First-principles data

## Sc2SeTe2, two-dimensional crystal, +2.4% uniaxial strain in its plane, at right angles to a shortest lattice vector, other dimensions held
DFT-PBE results
hole effective mass mh* harmonically averaged over directions: 0.196 m0
strain-induced change in total energy: 3.150 meV per atom
uniaxial stress (tension positive): 1.661 N/m

## Cs2HgBr4 [P21]
DFT-PBEsol results
hole effective mass mh* harmonically averaged over directions: 0.868 m0

## hexagonal ScPbAsBr2 [P-6m2, no. 187]
rVV10 results
remark: doubtful
hole effective mass mh* harmonically averaged over directions: 0.984 m0

## monoclinic Cd2Bi2S4IBr [Cm, no. 8], +1.2% biaxial strain in the (001) plane
DFT-r2SCAN results
hole effective mass mh* harmonically averaged over directions: 1.227 m0
strain-induced change in total energy: 1.401 meV per atom
average of the two in-plane principal stresses (tension taken as positive): 0.777 GPa